DFT results

DFT (PBE) predicts that Cd6TeSSe4 (space group Cm) (remark: doubtful: it includes the strain energy of another functional's geometry) has an energy of mixing from Cd3SSe2 and Cd3TeSe2 in the Cm structure of 1.387 meV/atom.